DFT (PBEsol) predicts that Fe4Co4Pt intermetallic (Imm2, no. 44) (remark: doubtful: the cell and its end members may not have kept one structure) has an energy of mixing from Co8Pt and Fe8Pt in the I4/mmm structure of 20.73 meV/atom.